Formula  Case  Method  Remark  Shortest Mn-Cu distance [Å]  Expansion normal to the boundary, relative to the clean one [Å]
Mn at the Σ9 (114)[1-10] symmetric tilt grain boundary in fcc Cu  substituting for Cu, 0.92 solute atoms per nm²  DFT (r2SCAN)  a lower structure may exist  2.57  0.04